LiYUSe₄ in Imma, orthorhombic by r²SCAN+rVV10 → average volume of lithium atoms by Bader partitioning 4.3 Å^3, average volume of yttrium atoms by Bader partitioning 15.1 Å^3, average volume of uranium atoms by Bader partitioning 20.9 Å^3, average volume of selenium atoms by Bader partitioning 39.3 Å^3
NaCuScTe₃ in P2₁/m, monoclinic by r²SCAN+rVV10 → average volume of sodium atoms by Bader partitioning 10.3 Å^3, average volume of copper atoms by Bader partitioning 14.7 Å^3, average volume of scandium atoms by Bader partitioning 11.5 Å^3, average volume of tellurium atoms by Bader partitioning 42.3 Å^3
PbYAgS₃ in C2/m, monoclinic by r2SCAN → average volume of silver atoms by Bader partitioning 20.1 Å^3, average volume of lead atoms by Bader partitioning 24.1 Å^3, average volume of yttrium atoms by Bader partitioning 14.4 Å^3, average volume of sulfur atoms by Bader partitioning 26.8 Å^3
Ti₃CrCo₂ in Cmmm, orthorhombic by r2SCAN → average volume of titanium atoms by Bader partitioning 10.3 Å^3, average volume of chromium atoms by Bader partitioning 16.2 Å^3, average volume of cobalt atoms by Bader partitioning 17.2 Å^3
double perovskite LiLa₂NbO₆ by r2SCAN → average volume of lithium atoms by Bader partitioning 3.1 Å^3, average volume of lanthanum atoms by Bader partitioning 17.9 Å^3, average volume of niobium atoms by Bader partitioning 8.6 Å^3, average volume of oxygen atoms by Bader partitioning 13.6 Å^3
schmitterite (uranyl tellurite) by r²SCAN+rVV10 → average volume of uranium atoms by Bader partitioning 14.4 Å^3, average volume of tellurium atoms by Bader partitioning 17.6 Å^3, average volume of oxygen atoms by Bader partitioning 14.4 Å^3
CdGa2Br6 in C2/c by r²SCAN+rVV10 → average volume of cadmium atoms by Bader partitioning 17.8 Å^3, average volume of gallium atoms by Bader partitioning 16.4 Å^3, average volume of bromine atoms by Bader partitioning 36.9 Å^3
C₁₂H₁₅N₅O₅ in P1̄, triclinic by r²SCAN+rVV10 → average volume of carbon atoms by Bader partitioning 8.5 Å^3, average volume of hydrogen atoms by Bader partitioning 5.4 Å^3, average volume of oxygen atoms by Bader partitioning 16.1 Å^3, average volume of nitrogen atoms by Bader partitioning 11.0 Å^3
TlGaSnSe₃ in Cmcm, orthorhombic by r²SCAN+rVV10 → average volume of thallium atoms by Bader partitioning 31.2 Å^3, average volume of gallium atoms by Bader partitioning 14.2 Å^3, average volume of tin atoms by Bader partitioning 22.8 Å^3, average volume of selenium atoms by Bader partitioning 33.1 Å^3
Ca₂Pd₅SnGe₂ in P4/mbm, tetragonal by r2SCAN → average volume of calcium atoms by Bader partitioning 13.3 Å^3, average volume of palladium atoms by Bader partitioning 21.2 Å^3, average volume of tin atoms by Bader partitioning 19.8 Å^3, average volume of germanium atoms by Bader partitioning 16.1 Å^3
VPd₆Bi in P4/mmm, tetragonal by r2SCAN → average volume of vanadium atoms by Bader partitioning 10.3 Å^3, average volume of palladium atoms by Bader partitioning 16.4 Å^3, average volume of bismuth atoms by Bader partitioning 18.7 Å^3
CeSeBr in P2₁/c, monoclinic by r²SCAN+rVV10 → average volume of cerium atoms by Bader partitioning 21.2 Å^3, average volume of selenium atoms by Bader partitioning 35.6 Å^3, average volume of bromine atoms by Bader partitioning 37.3 Å^3